We ran r²SCAN on Ag at the Σ5 (210)[001] symmetric tilt grain boundary in fcc Rh (substituting for Rh 3.6 Å from the boundary plane, one solute atom per 0.81 nm²) (remark: this method missed its lab check) and found that its E_seg relative to a substitutional site in bulk Rh (negative if bound) is -0.10 eV.